Calculated properties

With r2SCAN ΔSCF, we obtain for an O atom (neighbours Ga at 1.98 Å (which has 5 O), In at 2.07 Å (4 O), In at 2.08 Å (5 O); 3.18 Å from the defect) at an O vacancy (charge +2; the missing O was bonded to 2 In, 1 Ga and 1 Zn; nearest metals In at 2.3 Å, Zn at 2.5 Å, In at 3.0 Å, Ga at 3.3 Å and Ga at 3.4 Å) in amorphous InGaZnO4 (cooled at 270 K/ps) (remark: not checked against measurements; a learned potential made the glass; includes a lasting rearrangement of the glass; without the cell's charged background, about 0.2 eV higher per unit of positive charge) an oxygen 1s core-level binding energy minus its mean value in the film without defects of -0.05 eV. With HSE06 ΔSCF on r2SCAN+rVV10 geometries, we obtain for an O atom (in C10H12HfLaO3; bonded to H and Hf; accepting an H bond from O) of the adsorbed product of the step Hf-O-H* + LaCp3 → Hf-O-La(C5H5)2* + CpH (earlier: HfCl4 binds at O-H and loses Cl as HCl, then H2O replaces the grafted group's Cl with OH, releasing HCl (three times)) on silanol-terminated SiO2 (α-cristobalite, (101) face) with 4.9 single ≡Si–OH sites per nm² (at a coverage of 0.61/nm²) (remark: not checked against measurements; the product may have lower forms) an O 1s core-level shift with respect to O bound to 2 H atoms in gaseous H2O of -2.26 eV. With HSE06 ΔSCF on r2SCAN geometries, we obtain for an O atom (of a hydroxyl; neighbours In at 2.23 Å (which has 5 O), In at 2.27 Å (6 O), In at 2.43 Å (6 O); H at 0.980 Å; 0.98 Å from the defect) at an O vacancy holding two H (charge +2; as one H on metal and a hydroxyl; the missing O was bonded to 2 In and 1 Ga; nearest metals Ga at 1.9 Å, In at 2.3 Å, In at 2.3 Å, Ga at 3.6 Å and In at 3.7 Å) in amorphous In-Ga-O with In:Ga = 1:1 (remark: a learned potential made the glass; without the cell's charged background, about 0.2 eV higher per unit of positive charge) an oxygen 1s core-level binding energy minus its mean value in the film without defects of 1.48 eV. Calculations on an O atom (bonded to 1 H at 0.96 Å and 1 Si at 1.61 Å with an angle of 121°; 5.3 Å into the amorphous SiO2 from the interface) in a stack of Si(001) with an overlayer of SiO2 (model 3) with r2SCAN ΔSCF on HSE06 geometries (remark: atoms' shifts narrowly missed their lab check; one small model of the interface) yield an O 1s CLS vs. mean BE inside a-SiO2 of -0.19 eV. Calculations on an O atom (of a hydroxyl; neighbours In at 2.11 Å (which has 6 O), In at 2.14 Å (6 O); H at 0.983 Å; 0.98 Å from the defect) at interstitial H (charge -1; as a hydroxyl; nearest metals In at 2.6 Å, Ga at 2.7 Å, In at 2.7 Å, In at 3.1 Å and Zn at 3.2 Å) in amorphous In-Ga-Zn oxide (In:Ga:Zn = 10:1:1) with r2SCAN ΔSCF (remark: a learned potential made the glass; metals trap two of the electrons, and in HSE06 such forms are almost never as stable as charge +1; includes a lasting rearrangement of the glass; without the cell's charged background, about 0.2 eV higher per unit of positive charge) yield an oxygen 1s core-level binding energy minus its mean value in the film without defects of 1.88 eV. With r2SCAN ΔSCF on HSE06 geometries, we obtain for an O atom (bonded to 1 Si at 1.61 Å and 1 Hf at 2.12 Å with an angle of 126°; 0.7 Å into the amorphous SiO2 from the interface) in a stack of o-Hf0.5Zr0.5O2(100) on a-SiO2 (remark: atoms' shifts narrowly missed their lab check; one small model of the interface; the alloy is an ordered stand-in; includes this model's interface dipole) an O 1s core-level shift (CLS) from the average BE inside the orthorhombic Hf0.5Zr0.5O2 layer of -0.24 eV.